DFT results

PBEsol predicts that ordered In₀.₅Al₁.₅O₃ (R3, no. 146) has a bulk modulus B_0 of 214 GPa.